(111)-oriented polar orthorhombic Hf₀.₅Zr₀.₅O₂ (space group Pca2_1) between short-circuited (0001)-oriented ruthenium electrodes, 6 cation planes thick, ordered alloy, hcp Ru strained to fit the film, abrupt single-domain model, polarization counted from cubic fluorite, with Mo in place of the metal of the electrode's first plane at its top interface, polarized toward the top interface, planes counted from the interface that the polarization points away from
functional: r²SCAN+rVV10
remark: not checked against measurements
out-of-plane polar cation–anion displacement δz in cation plane 1: 0.13 angstrom
out-of-plane polar cation–anion displacement δz in cation plane 2: 0.15 angstrom
out-of-plane polar cation–anion displacement δz in cation plane 3: 0.15 angstrom
out-of-plane polar cation–anion displacement δz in cation plane 4: 0.15 angstrom
out-of-plane polar cation–anion displacement δz in cation plane 5: 0.14 angstrom
out-of-plane polar cation–anion displacement δz in cation plane 6: 0.10 angstrom

wurtzite Al₀.₈₆B₀.₁₄N(0001) film sandwiched between two Mo(111) electrodes under short-circuit boundary conditions, 8 cation planes thick, ordered alloy with zigzag chains of the rarer cation, bcc Mo strained to fit the film, abrupt single-domain model, planes counted from the interface that the polarization points away from
functional: r²SCAN+rVV10
remark: not checked against measurements
out-of-plane polar cation–anion displacement δz in cation plane 1: 0.53 angstrom
out-of-plane polar cation–anion displacement δz in cation plane 2: 0.55 angstrom
out-of-plane polar cation–anion displacement δz in cation plane 3: 0.55 angstrom
out-of-plane polar cation–anion displacement δz in cation plane 4: 0.54 angstrom
out-of-plane polar cation–anion displacement δz in cation plane 5: 0.55 angstrom
out-of-plane polar cation–anion displacement δz in cation plane 6: 0.55 angstrom

a shorted capacitor of polar (Pca21) ZrO2 (111) between Ru(0001) electrodes, 6 cation planes thick, hcp Ru strained to fit the film, abrupt single-domain model, polarization counted from cubic fluorite, polarized from bottom to top, with one O vacancy just under cation plane 2 from the bottom (by its place in the cubic fluorite), on a site that is threefold in the bulk, one per 46 Å², neutral cell, planes counted from the interface that the polarization points away from
functional: r²SCAN+rVV10
remark: not checked against measurements; the defect may be spread over several sites
out-of-plane polar cation–anion displacement δz in cation plane 1: -0.16 angstrom
out-of-plane polar cation–anion displacement δz in cation plane 2: 0.14 angstrom
out-of-plane polar cation–anion displacement δz in cation plane 3: 0.16 angstrom
out-of-plane polar cation–anion displacement δz in cation plane 4: 0.18 angstrom
out-of-plane polar cation–anion displacement δz in cation plane 5: 0.18 angstrom
out-of-plane polar cation–anion displacement δz in cation plane 6: 0.23 angstrom

shorted ferroelectric capacitor whose IrO₂(110) electrodes meet the P4mm PbTiO₃(001) film with their O planes, 11 cation planes thick, ending in TiO2, rutile IrO2 strained to fit the film, abrupt single-domain model, planes counted from the interface that the polarization points away from
functional: r²SCAN+rVV10
remark: not checked against measurements; an electrode reconstructed
out-of-plane polar cation–anion displacement δz in cation plane 1: 0.36 angstrom
out-of-plane polar cation–anion displacement δz in cation plane 2: 0.51 angstrom
out-of-plane polar cation–anion displacement δz in cation plane 3: 0.30 angstrom
out-of-plane polar cation–anion displacement δz in cation plane 4: 0.38 angstrom
out-of-plane polar cation–anion displacement δz in cation plane 5: 0.29 angstrom
out-of-plane polar cation–anion displacement δz in cation plane 6: 0.38 angstrom